First-principles data

formula, space group, case, functional, remark, result
amorphous GaZnO_x (Ga/Zn = 2/1), -, "O atom (bonded to 2 Ga and 1 Zn at 1.83 to 1.97 Å), no defects, quench #8", HSE06 on r²SCAN geometries, such values missed their lab check; a learned potential made the glass, quadrupole coupling C_Q of ¹⁷O 5.67 MHz
otherwise H-covered Si(110), -, "band of the wag of SiH2 bonded to Cl and Ge (one mode per cell) at the reacting site after the step SiH2Cl2(g) → SiH2Cl* + Cl* (at two bonded surface atoms (bare Si and bare Ge)), 1.3 nm² cell", rev-vdW-DF2, not checked against measurements; the product may have lower forms, "infrared intensity (per cell, field normal to the surface) 84 km/mol"
crystalline Ni, Fm-3m, etch reaction Ni(s) + 2 HCl(g) + pyridine(g) → NiCl2(py)(g) + H2(g) (py = pyridine), RPBE//r²SCAN+rVV10, only r2SCAN+rVV10 has a lab check's verdict, overall reaction energy per atom removed 0.05 eV
"MeOH adsorbed on hydroxylated MgO(111), with 13.1 bridging OH per nm²", -, "intact molecule, surface coverage 1.09 nm^-2", rev-vdW-DF2//r²SCAN+rVV10, not checked against measurements, adsorption energy (negative if bound) -0.53 eV
hexagonal tantalum nitride TaN, P-62m, "Br bound to the Ta vacancy, most stable Ta vacancy site, Br with 6 N and 1 Ta neighbors", r2SCAN, "rough, from a coarse k-mesh", relaxation volume 6.0 Å³
Σ9 (asymmetric tilt) (552)/(-1-12)[1-10] grain boundary in bcc Ta, -, -, r2SCAN, not checked against measurements; may depend on the cell's size, "work of separation to the crystal's plain, relaxed faces 4.39 J/m²"
tetragonal tungsten silicide WSi2, I4/mmm, "point defect C_i, CH4 and H2 partial pressures of 1 bar each, compound formation neglected", r²SCAN+rVV10 on rescaled r²SCAN geometries, not checked against measurements, log10 of the solubility in C atoms per host atom (100 °C) -70.4; log10 of the solubility in C atoms per host atom (400 °C) -36.5; log10 of the solubility in C atoms per host atom (800 °C) -20.5
monoclinic ordered Sc0.125Al0.875N, Cm, "point defect Au_i, alloy with ordered site occupancies", r²SCAN with HSE06 band edges, "a lower state may be missing; spin-orbit coupling matters here, and is left out; less sure for a partly filled d or f shell; a charge may not be stable; an unsure finite-size correction; the carriers may be the host's own; the host's gap may be too narrow", transition level above valence band (+3/+1) 0.17 eV; transition level below conduction band (+3/+1) 5.17 eV
monoclinic ZrO2, P21/c, "point defect Ga_Zr, charge +1, spin 1, about C1 symmetry, nucleus: Zr with 7 O at 2.06 to 2.27 Å, 3.72 Å from the atom with the most spin", DD-PBE0 on HSE06 geometries, "a lower, rearranged state exists; the sign means little, as η is near 1", quadrupole coupling eQVzz/h of ⁹¹Zr 37.2 MHz
α-quartz SiO2, P3221, "O_i–Zr_Si pair, net spin moment: 0 μB for charge 0, 1 μB for charge -1", r²SCAN + one-dimensional multiphonon theory with HSE06 coupling, "a lower electronic state was found; other routes probably dominate; such values missed their lab check badly, and real capture can be far faster", direct multiphonon capture cross-section at 300 K (hole capture at charge -1) 7e-15 cm²
surface reaction Zn(C2H5)2(ads) → Zn(C2H5)(ads) + C2H5(ads) on Ru(0001) at an initial C2H5 coverage of 4.9 nm⁻², -, surface cell area 1.02 nm², optB88-vdW//rev-vdW-DF2, "the same calculation in rev-vdW-DF2 missed its lab check on clean surfaces' barriers; an adsorbed state may be short-lived; the layer has a lower arrangement that the search missed; the search may have missed a lower arrangement of the layer; no saddle, as the path falls straight to the products", energy of the proposed path's top above the adsorbed reactant 0.11 eV
"titanium-doped Hf0.5Zr0.5O2 in the polar Pca2_1 phase, Ti on 12.5% of cation sites", -, "(111) film, 0% biaxial strain, Hf14Zr14Ti4O64 SQS cell, homogeneous polarization switching with polar and spacer layers interchanged", r²SCAN+rVV10, not checked against measurements; another path to the same state is lower, switching barrier 57.3 meV per formula unit